Calculated properties

HSE predicts that Ga_N in wurtzite gallium mononitride (No. 186) (charge 0, spin 1, about C3v symmetry, nucleus: Ga with 4 Ga at 2.22 to 2.31 Å, part of the defect and with the most spin) has a C_Q(⁶⁹Ga) of -86.4 MHz, a η_Q of 0.00, a Voronoi spin population of the atom of 0.689 electrons, an atomic s spin population ρ_s (PAW sphere) of 0.002 electrons, a p-orbital spin population in the atom's PAW sphere of 0.479 electrons and an atomic d spin population ρ_d (PAW sphere) of 0.008 electrons.
DD-PBE0 on HSE06 geometries predicts that O_i in β-gallia (charge -1, spin 1/2, about Ci symmetry, nucleus: Ga with 5 O at 1.86 to 2.00 Å, 2.0 Å from the atom with the most spin, mean of 2 alike) (remark: this charge is never the stable one) has a C_Q(⁶⁹Ga) of -18.5 MHz and a Voronoi spin population of the atom of -0.009 electrons.
HSE predicts that the Si_Ga-F_i associate in indium gallium zinc oxide (No. 10) (Ga and Zn ordered in rows, charge +1, spin 1/2, about C1 symmetry, nucleus: Ga with 4 O at 1.82 to 1.86 Å, 1.82 Å from the atom with the most spin) (remark: a lower, rearranged state exists) has a C_Q(⁶⁹Ga) of -16.7 MHz, a η_Q of 0.78, a Voronoi spin population of the atom of -0.009 electrons, an atomic s spin population ρ_s (PAW sphere) of -0.005 electrons, a p-orbital spin population in the atom's PAW sphere of -0.008 electrons and an atomic d spin population ρ_d (PAW sphere) of 0.003 electrons.
PBEsol on HSE06 geometries gives Ga_Al in alpha-aluminium oxide (No. 167) (charge +1, spin 1/2, about C1 symmetry, nucleus: Ga with 5 O at 1.83 to 2.04 Å, part of the defect, 2.4 Å from the atom with the most spin) a C_Q(⁶⁹Ga) of 22.0 MHz and a Voronoi spin population of the atom of 0.003 electrons.
r2SCAN on HSE06 geometries gives the C_Si-Ga_Si associate in α-quartz silicon(IV) oxide (No. 154) (charge 0, spin 1/2, about C1 symmetry, nucleus: Ga with 4 O at 1.77 to 1.95 Å, part of the defect, 3.55 Å from the atom with the most spin) a C_Q(⁶⁹Ga) of 51.8 MHz and a Voronoi spin population of the atom of 0.000 electrons.